Computed values

When tetragonal Mn₂SeTe (P4/mmm, no. 123) is calculated with DFT (PBEsol) (remark: not the ground state), the mean density of states in a window of roughly ±0.2 eV centred on EF is 0.570 states/eV per atom, the ⟨vF⟩ is 4.697 10⁵ m/s, the spin polarization P close to the Fermi level is -15.95 % and the largest single-site spin moment (m_max) is 4.108 μ_B.
When Ti3Ta2Cu5 (P3m1) is calculated with LDA+SOC, the mean density of states in a window of roughly ±0.2 eV centred on EF is 1.000 states/eV per atom.
We ran DFT (PBE) on orthorhombic NTiW (Cmmm, no. 65) and found that its mean density of states in a window of roughly ±0.2 eV centred on EF is 0.635 states/eV per atom.
When trigonal MoN₂Nb (P-3m1, no. 164) (biaxially strained by +1.5% in the (0001) plane) is calculated with revPBE, the mean density of states in a window of roughly ±0.2 eV centred on EF is 0.457 states/eV per atom.
When rhombohedral NiSi₄Ti (R-3m, no. 166) (+1% [11-20] uniaxial strain) is calculated with DFT-LDA, the mean density of states in a window of roughly ±0.2 eV centred on EF is 0.338 states/eV per atom, the strain energy per atom is 0.739 meV per atom and the uniaxial stress (tension positive) is 1.604 GPa.
We ran DFT (PBE) on monoclinic Nb₅Ti₂ (C2/m, no. 12) (under biaxial strain of +2% in the (001) plane, other dimensions fixed) and found that its mean density of states in a window of roughly ±0.2 eV centred on EF is 1.651 states/eV per atom, its strain energy per atom is 13.98 meV per atom and its half-trace of the in-plane stress tensor (compression negative) is 6.024 GPa.
We ran DFT-LDA on GeSi7 (R3) (-1.5% biaxial strain in the (0001) plane) and found that its mean density of states in a window of roughly ±0.2 eV centred on EF is 0.133 states/eV per atom.
When orthorhombic HfN₄Ti₂Zr (Pmmm, no. 47) (biaxially strained by -0.8% in the (010) plane) is calculated with DFT (PBEsol), the mean density of states in a window of roughly ±0.2 eV centred on EF is 0.395 states/eV per atom, the strain energy per atom is 2.794 meV per atom and the half-trace of the in-plane stress tensor (compression negative) is -5.505 GPa.
When tetragonal Si₂W (under biaxial strain of -1.5% in the (100) plane, other dimensions fixed) is calculated with DFT (PBEsol), the mean density of states in a window of roughly ±0.2 eV centred on EF is 0.081 states/eV per atom, the strain energy per atom is 12.22 meV per atom and the half-trace of the in-plane stress tensor (compression negative) is -9.759 GPa.
We ran DFT (PBEsol) on rhombohedral AgSbSe₂ (R-3m, no. 166) (lattice parameters set to AgAsSe₂ values) and found that its mean density of states in a window of roughly ±0.2 eV centred on EF is 0.226 states/eV per atom and its ⟨vF⟩ is 6.157 10⁵ m/s.
When orthorhombic Cu₃Ni₃Sn₂ (Amm2, no. 38) (biaxially strained by +2.4% in the (100) plane) is calculated with DFT-LDA, the mean density of states in a window of roughly ±0.2 eV centred on EF is 0.580 states/eV per atom.
When rhombohedral BInP₂ (R3m, no. 160) (biaxially strained by +3% in the (10-10) plane) is calculated with DFT (PBE), the mean density of states in a window of roughly ±0.2 eV centred on EF is 0.083 states/eV per atom, the strain energy per atom is 18.15 meV per atom and the half-trace of the in-plane stress tensor (compression negative) is 5.067 GPa.
We ran rSCAN on monoclinic Pt₂Se₄TaTe₂ (C2/m, no. 12) (lattice parameters set to VPt₂Se₄Te₂ values) and found that its mean density of states in a window of roughly ±0.2 eV centred on EF is 0.656 states/eV per atom.
We ran BLYP on orthorhombic Ir₂Mn₅Mo (Amm2, no. 38) (biaxially strained by +0.8% in the (010) plane) and found that its mean density of states in a window of roughly ±0.2 eV centred on EF is 1.151 states/eV per atom.
We ran vdW-DF-C09 on hexagonal AgCaGe (P-62m, no. 189) and found that its mean density of states in a window of roughly ±0.2 eV centred on EF is 0.507 states/eV per atom.
When 1T-Te₂Ti (P-3m1, no. 164) is calculated with DFT-LDA, the mean density of states in a window of roughly ±0.2 eV centred on EF is 0.469 states/eV per atom and the ⟨vF⟩ is 4.696 10⁵ m/s.